Calculated properties

[r2SCAN+rVV10] La2GdO4Br (P4/mmm) (remark: the magnetic order is undecided): magnetic moment = 0.00 μB per atom
[r2SCAN+U] Ag2MnF6 (P42/mnm): formation energy = -2.00 eV per atom
[r2SCAN+rVV10] NHCl (P-1, no. 2): formation energy = -0.05 eV per atom
[r2SCAN+U] Ni8O9 (C2/m, no. 12): formation energy = -1.10 eV per atom
[r2SCAN meta-GGA] Ni2RhPtZn4 (I4/mmm, no. 139): volume = 12.6 Å³ per atom
[r2SCAN+U] Sr2TaVO6 (P4/mbm): magnetic moment = 0.00 μB per atom
[r2SCAN+U linear response] CrVO3F (Amm2), transition: Curie: Curie-Weiss temperature by linear response = 174 K, magnon bandwidth by linear response = 313 meV
[PBEsol against the same structure] PdBi2 (Pnnm, no. 58), compare: structure: energy in PBEsol above the lower structure in its try's report = 59 meV per atom
[r2SCAN+rVV10] NaTlTeCl6 (P312): density = 3.42 g/cm³, energy above competing phases = 38 meV/atom, cohesive energy = 2.72 eV/atom
[r2SCAN+U] MgFe3O6 (R3, no. 146): density = 4.74 g/cm³, states at Fermi level = 0.36 per eV per atom
[HSE06 hybrid DFT] Ba4Zr3TiO12 (Amm2): volume = 14.4 Å³ per atom
[r2SCAN meta-GGA] Lu2Zr3O9 (C2): magnetic moment = 0.00 μB per atom